First-principles data

formula, system, theory, remark, molecular adsorption energy (negative if bound) [eV]
non-crystalline SiO2 with 4.1 surface OH groups per square nanometer, "H2 adsorbed on a full inhibitor layer of hexamethyldisilazane (bound by SiMe3(NHSiMe3) + H* → SiC3H9* + SiC3H11N; 2.8 per nm²), supercell area of 1.45 nm²", optB88-vdW//r2SCAN+rVV10, r2SCAN+rVV10 missed its lab check on layers' densities and losses; one patch of a glass that a learned potential made; the slab has a lower form, -0.05